[optB88-vdW] Mg2LaPd2 (100) surface (space group #139), 6.2 Å film: workfunction = 3.69 eV
[HSE06] Fe7Ni2, (0001) film, about 7 Å thick ({111} on the underlying cubic axes), with Co for the outermost Fe: workfunction = 4.09 eV
[LDA] Zr2CuSi4 (space group Cmcm), (001) surface, 7.3 Å film: workfunction = 4.60 eV
[HSE06] TiTa6W5 (001) surface (space group #71), 13.6 Å film: workfunction = 4.94 eV
[r2SCAN] Rh4Zn3Sb (100) surface (space group #139), 10.8 Å film: workfunction = 4.72 eV
[PBEsol] Ba2Cu3O5 (100) surface (space group #65), 7.9 Å film: workfunction = 4.08 eV
[r2SCAN] LaPdAg2In4 (10-10) surface (space group #166), 4.0 Å film: workfunction = 3.90 eV
[optPBE-vdW] SrMn2C2 (100) surface (space group #139), 7.1 Å film (remark: doubtful): workfunction = 4.07 eV